1. ordered PbS<sub>0.125</sub>Se<sub>0.875</sub> (space group Pmmm), neutral V<sub>Pb</sub> defect (site 4 of 4), supercell of 32 atoms: OFR2 (remark: doubtful: the moment doesn't fit the electron count, so bands are partly filled on this k-mesh) total magnetic moment per cell 0.664 Bohr magnetons, highest spin moment of any atom 0.055 Bohr magnetons
2. RbNaO (space group P4/nmm), neutral V<sub>Na</sub> defect, supercell of 24 atoms: DD-r2SCANH total magnetic moment per cell 1 Bohr magnetons
3. Fr<sub>2</sub>PtH<sub>2</sub> (space group I4/mmm), Rh<sub>Pt</sub> defect, 1-in-5 replacement: PBEsol total magnetic moment per cell 1 Bohr magnetons, highest spin moment of any atom 0.420 Bohr magnetons
4. Ba<sub>3</sub>Y<sub>4</sub>O<sub>9</sub> (space group R3), La<sub>Ba</sub> defect (site 3 of 3), 16.7% La substitution: r2SCAN total magnetic moment per cell 1 Bohr magnetons, highest spin moment of any atom 0.085 Bohr magnetons